DFT results

With r2SCAN+rVV10//rev-vdW-DF2, we obtain for adsorbed H on Si-precovered (13.4 nm⁻²) Ni-terminated δ-Ni2Si(100) (cell axes ordered b < a < c) (1.05 nm² cell) (remark: the same calculation in rev-vdW-DF2 missed its lab check on clean surfaces; the surface itself rearranges) a formation energy (against H2(g)) of -0.96 eV and a change in adsorption energy from the clean surface (positive if weaker) of -0.62 eV. Calculations on CH3C(CH)CH3 adsorbed on Al-terminated D023-ZrAl3(110) with optB88-vdW//rev-vdW-DF2 (remark: the same calculation in rev-vdW-DF2 missed its lab check) yield a formation energy (against CH4(g) and H2(g)) of 2.69 eV. Calculations on substitutional Mo on the Al site near the interface of amorphous Al2O3 on monolayer MoS2 (2.0 Å into the amorphous Al2O3 from interface 1, at a site bonded to 4 O, Fermi level at the VBM of monolayer MoS2, against bcc Mo and fcc Al) with HSE06+D3(BJ) (remark: one site in one model; not converged with the cell's size; a hybrid's energy for a metal is a doubtful reference; not checked against measurements) yield a formation energy (charge +1) of 2.30 eV. With RPBE//rev-vdW-DF2, we obtain for Al(CH3)3Cl adsorbed on the Ni(111) surface (remark: the same calculation in rev-vdW-DF2 missed its lab check; a bond is so stretched that an adsorbate may be little more than its pieces) a formation energy (against Al(s), CH4(g), HCl(g) and H2(g)) of 1.28 eV. Calculations on H_i near the o-HfO2(100)/a-SiO2 interface (1.9 Å into the amorphous SiO2 from interface 1, bonded to 1 O at charge +1, bonded to 1 Si at charge -1, Fermi level at the VBM of orthorhombic HfO2, against H2 molecules) with HISS (remark: one site in one model; not checked against measurements) yield a formation energy (charge +1) of -4.68 eV. With rev-vdW-DF2, we obtain for SiH3SiHSiH3 adsorbed on F-precovered (15.7 nm⁻²) Si-terminated TaSi2(10-12) (1.53 nm² cell) (remark: this method missed its lab check on clean surfaces; the surface itself rearranges; the layer rearranges into a lower form than its reference; the search may have missed a lower arrangement of the layer; may include a further rebuilding of the surface) a formation energy (against SiH4(g) and H2(g)) of -0.01 eV. Calculations on CH2C(CH2)NH adsorbed on the Hf/N-terminated HfN(100) surface with r2SCAN+rVV10//rev-vdW-DF2 (remark: the same calculation in rev-vdW-DF2 missed its lab check) yield a formation energy (against CH4(g), NH3(g) and H2(g)) of 1.50 eV. Calculations on SiCl3 adsorbed on N-precovered (11.8 nm⁻²) Si-terminated Mo3Si(110) (1.35 nm² cell) with optB88-vdW//rev-vdW-DF2 (remark: the same calculation in rev-vdW-DF2 missed its lab check on clean surfaces; the surface itself rearranges; the layer rearranges into a lower form than its reference; may include a further rebuilding of the surface) yield a formation energy (against HCl(g), SiH4(g) and H2(g)) of -3.46 eV and a change in adsorption energy from the clean surface (positive if weaker) of 0.37 eV. Calculations on interstitial O near the a-ZrO2/a-Al2O3 interface (4.3 Å into the amorphous ZrO2 from interface 1, bonded to 1 O + 2 Zr at charge +2, bonded to 3 Zr at charge -2, Fermi level at the VBM of amorphous ZrO2, against O2 molecules) with DFT-r2SCAN (remark: one site in one model; not checked against measurements) yield a formation energy (charge 0) of 0.43 eV and a formation energy (charge -1) of 2.02 eV. With DFT-r2SCAN, we obtain for interstitial oxygen close to the interface of a HfO2/SiO2 bilayer on (001)-oriented Si0.75Ge0.25 biaxially strained to the Si lattice constant (6.6 Å into the Si0.75Ge0.25 from interface 4, the lower (001) face of Si0.75Ge0.25 against SiO2, bonded to 2 Si at charge 0, Fermi level at the VBM of Si0.75Ge0.25, against O2 molecules) (remark: one site in one model; not converged with the cell's size; not checked against measurements) a formation energy (charge 0) of -3.00 eV. Calculations on O interstitial in amorphous In-Ga-O (In:Ga = 1:1) (mean over sites, Fermi level at the conduction band minimum, against ½O2) with DFT-HSE06 (remark: a learned potential made the glass; not checked against measurements, and a related check on crystals missed) yield a formation energy (charge -2) of -0.82 eV. With rev-vdW-DF2, we obtain for atomic H adsorbed on Al/Sc-terminated Al3Sc(111) precovered with 2.5 (MeCp) per nm² (2.03 nm² cell) (remark: this method missed its lab check on clean surfaces; the surface itself rearranges; may include a further rebuilding of the surface) a formation energy (against H2(g)) of -0.34 eV. With r2SCAN+rVV10//rev-vdW-DF2, we obtain for single H atom on NiAl(110) (Al/Ni termination) with 5.3 preadsorbed Al(CH3) per nm² (0.94 nm² cell) (remark: the same calculation in rev-vdW-DF2 missed its lab check on clean surfaces) a formation energy (against H2(g)) of -0.30 eV and a change in adsorption energy from the clean surface (positive if weaker) of 0.15 eV. Calculations on a single F-for-O substitution in an amorphous oxide with cation composition In:Ga:Zn = 1:1:2 (at an O site originally bonded to Ga at 1.82 Å, Zn at 1.96 Å, Zn at 1.97 Å, Fermi level at the conduction band minimum, against ½F2 and ½O2) with DD-PBE0 (remark: a learned potential made the glass; not checked against measurements; one site in one model; includes a lasting rearrangement of the glass) yield a formation energy (charge -1) of 0.79 eV. With DFT-r2SCAN, we obtain for V_As near the Al2O3/InAs(001) interface (In-terminated InAs) (8.2 Å into the InAs from interface 2, the lower cation-terminated (001) face of InAs against Al2O3, at a site bonded to 4 In, Fermi level at the VBM of InAs, against grey As) (remark: one site in one model; includes a wider rearrangement of the stack; not checked against measurements) a formation energy (charge -3) of 5.07 eV. Calculations on an O vacancy near the interface of amorphous SiO2 on β-Ga2O3(010) (0.8 Å into the β-Ga2O3 from interface 1, at a site bonded to 2 Ga + 1 Si, Fermi level at the VBM of β-Ga2O3, against O2 molecules) with DFT-r2SCAN (remark: one site in one model; includes a wider rearrangement of the stack; not checked against measurements) yield a formation energy (charge +2) of 1.17 eV. With DFT-HSE06, we obtain for a silicon vacancy (V_Si) in the vicinity of the Si(001)-Si4O5N2 interface (3.4 Å into the Si from interface 1, at a site bonded to 4 Si, Fermi level at the VBM of Si, against Si) (remark: one site in one model; a nearby site is lower; a lower state of another sort isn't counted; a broken-symmetry spin state; not checked against measurements) a formation energy (charge 0) of 4.33 eV. With rev-vdW-DF2, we obtain for CH2 adsorbed on (111)-oriented rhodium after prior adsorption of 1.9 C₅H₅ groups per nm² (1.57 nm² cell) (remark: this method missed its lab check on clean surfaces) a formation energy (against CH4(g) and H2(g)) of 0.76 eV. With RPBE//rev-vdW-DF2, we obtain for Sc(N(CH3)2) adsorbed on Sc/Si-terminated ScSi(010) (axes c < a < b) (remark: the same calculation in rev-vdW-DF2 missed its lab check) a formation energy (against Sc(s), CH4(g), NH3(g) and H2(g)) of 2.24 eV. With DFT-HSE06, we obtain for an As vacancy near the interface of pseudomorphic Al0.25Ga0.75As on GaAs(001) (9.2 Å into the GaAs from interface 1, at a site bonded to 4 Ga, Fermi level at the VBM of GaAs, against grey As) (remark: one site in one model; the defect moves or rebonds away from this site; not converged with the cell's size; not checked against measurements) a formation energy (charge -2) of 5.54 eV and a formation energy (charge -3) of 6.26 eV. Calculations on Zn on Si's site near the interface of amorphous SiO2 on amorphous InGaZnO4 (5.3 Å into the amorphous SiO2 from interface 1, at a site bonded to 4 O, Fermi level at the VBM of amorphous InGaZnO4, against hcp Zn and Si) with DFT-HSE06 (remark: one site in one model; a hybrid's energy for a metal is a doubtful reference; not checked against measurements) yield a formation energy (charge 0) of 8.80 eV, a formation energy (charge -1) of 11.36 eV and a formation energy (charge -2) of 13.86 eV. With rev-vdW-DF2, we obtain for Me-amd adsorbed on Ru(10-15) precovered with 23.6 B per nm² (1.35 nm² cell, Me-amd: N,N'-dimethylacetamidinate) (remark: this method missed its lab check on clean surfaces; the surface itself rearranges; the layer rearranges into a higher form than its reference, and a lower one may exist; the search may have missed a lower arrangement of the layer) a formation energy (against CH4(g), NH3(g) and H2(g)) of 1.11 eV and a change in adsorption energy from the clean surface (positive if weaker) of -0.81 eV. With optB88-vdW//rev-vdW-DF2, we obtain for the H adatom on I-precovered, Al-terminated Al3Ta(110) (2.9 I/nm²) (1.4 nm² cell) (remark: the same calculation in rev-vdW-DF2 missed its lab check on clean surfaces) a formation energy (against H2(g)) of -0.26 eV and a change in adsorption energy from the clean surface (positive if weaker) of -0.31 eV. Calculations on Al(N(CH3)2)2Cp adsorbed on Al/Cu-terminated θ-CuAl2(101) with optB88-vdW//rev-vdW-DF2 (remark: the same calculation in rev-vdW-DF2 missed its lab check; the surface itself rearranges) yield a formation energy (against Al(N(CH3)2)2Cp(g)) of -2.41 eV and a formation energy (against Al(s), CH4(g), NH3(g) and H2(g)) of 6.51 eV. With DFT-r2SCAN, we obtain for interstitial O near the interface of amorphous HfO2 on amorphous Al2O3 (5.5 Å into the amorphous Al2O3 from interface 1, bonded to 1 Al + 1 O at charge +1, bonded to 3 Al at charge -2, Fermi level at the VBM of amorphous HfO2, against O2 molecules) (remark: one site in one model; not checked against measurements) a formation energy (charge 0) of 1.24 eV and a formation energy (charge -1) of 2.02 eV. Calculations on CH3C(C)O adsorbed on Pt(111) with rev-vdW-DF2 (remark: this method missed its lab check) yield a formation energy (against CH4(g), H2O(g) and H2(g)) of 3.03 eV. With DFT-r2SCAN, we obtain for interstitial H near the interface of Al2O3 on Ge(001) (0.9 Å into the amorphous Al2O3 from interface 1, the upper (001) face of Ge against Al2O3, bonded to 1 O at charge +1, bonded to 1 O at charge -1, Fermi level at the VBM of Ge, against H2 molecules) (remark: one site in one model; not checked against measurements) a formation energy (charge +1) of -0.44 eV. Calculations on SiI2N(CH3)2(ads) on the mixed Si–Ti termination of C54-TiSi2(131) (unit cell edges a < b < c) with rev-vdW-DF2 (remark: this method missed its lab check; an adsorbate has partly split; some starts fell apart, so it may be short-lived) yield a formation energy (against CH4(g), NH3(g), SiH4(g), HI(g) and H2(g)) of -2.69 eV. With rev-vdW-DF2, we obtain for SiH2Cl(ads) on Si-terminated t-WSi2(112) (F precoverage = 14.5 nm⁻²) (1.24 nm² cell) (remark: this method missed its lab check on clean surfaces; the surface itself rearranges; the layer rearranges into a lower form than its reference; the layer has a lower arrangement that the search missed; may include a further rebuilding of the surface) a formation energy (against SiH4(g), HCl(g) and H2(g)) of -0.53 eV and a change in adsorption energy from the clean surface (positive if weaker) of 1.16 eV. Calculations on adsorbed SiI2OC(CH3)(CHC(CH3)(O)) on CoSi2(110) with Co/Si termination with optB88-vdW//rev-vdW-DF2 (remark: the same calculation in rev-vdW-DF2 missed its lab check) yield a formation energy (against CH4(g), H2O(g), SiH4(g), HI(g) and H2(g)) of 0.59 eV. With HISS, we obtain for chlorine substituting for oxygen in amorphous indium gallium oxide with In:Ga = 1:5 (at an O site originally bonded to Ga at 1.87 Å, Ga at 1.91 Å, Ga at 1.92 Å, Fermi level at the conduction band minimum, against ½Cl2 and ½O2) (remark: a learned potential made the glass; not checked against measurements; one site in one model; includes a lasting rearrangement of the glass) a formation energy (charge +1) of 2.74 eV. With HISS, we obtain for near-interface O interstitial in SiO2/Si(110) (4.8 Å into the amorphous SiO2 from interface 1, bonded to 2 Si at charge 0, bonded to 2 Si at charge -2, Fermi level at the VBM of Si, against O2 molecules) (remark: one site in one model; the defect moves or rebonds away from this site; not checked against measurements) a formation energy (charge 0) of 1.29 eV.